| formula | case | functional | remark | result |
|---|---|---|---|---|
| GaAs(110) with one OH on each top Ga and one H on each top As, with adsorbed PH$_3$ | coverage 0.74 per nm², intact | HSE06-D3//r²SCAN+rVV10 | not checked against measurements; the surface is metastable, as it has a lower form | energy of adsorption, negative when adsorption is favorable -0.35 eV |
| H$_2$O adsorbate on the silicon-terminated (111) face of NiSi$_2$ already covered by 15.6 additional silicon atoms per square nanometer | 1.15 nm² cell | optB88-vdW//rev-vdW-DF2 | the same calculation in rev-vdW-DF2 missed its lab check on clean surfaces | E$_{ad}$ (negative = bound) -0.21 eV |
| C$_2$H$_2$ adsorbed on the clean m-ZrO$_2$($\bar{1}$11) surface | coverage 0.75 per nm², intact | r²SCAN+rVV10 | - | energy of adsorption, negative when adsorption is favorable -1.10 eV |
| CH3N(CH3)CHCH2 adsorbed on Al-terminated NiAl(100) | - | optB88-vdW//rev-vdW-DF2 | the same calculation in rev-vdW-DF2 missed its lab check | E$_{ad}$ (negative = bound) -2.50 eV; ΔE$_f$ (vs. CH$_4$(g), NH$_3$(g), H$_2$(g)) 1.87 eV |
| Al(CH$_3$)$_3$ on Al/Ir-terminated IrAl(110) with 7.8 preadsorbed CH$_3$ per nm² | 1.02 nm² cell | r²SCAN+rVV10//rev-vdW-DF2 | the same calculation in rev-vdW-DF2 missed its lab check on clean surfaces; an adsorbed state may be short-lived | E$_{ad}$ (negative = bound) -0.56 eV |
| AlF$_3$/Ni$_2$Al$_3$(10$\bar{1}$1) (Al-terminated) | - | RPBE//rev-vdW-DF2 | the same calculation in rev-vdW-DF2 missed its lab check | E$_{ad}$ (negative = bound) -2.05 eV; formation energy E$_f$ with respect to solid aluminum and gaseous HF and H$_2$ -5.57 eV |
| Ir(EtCp)(cod) adsorbed on Ir(111) precovered with 3.7 CO per nm² | 1.61 nm² cell, cod: 1,5-cyclooctadiene | optB88-vdW//rev-vdW-DF2 | the same calculation in rev-vdW-DF2 missed its lab check on clean surfaces | E$_{ad}$ (negative = bound) -1.67 eV |
| MoF$_6$ adsorbed on the clean m-HfO$_2$(001) surface | coverage 0.95 per nm², intact | RPA+rSE@PBEsol//r²SCAN+rVV10 | not checked against measurements; partly dissociated, with a bond stretched by over 18%; the surface is metastable, as it has a lower form; at best metastable, as a reacted form is lower in r2SCAN+rVV10; a bond of the surface opens | energy of adsorption, negative when adsorption is favorable -2.79 eV |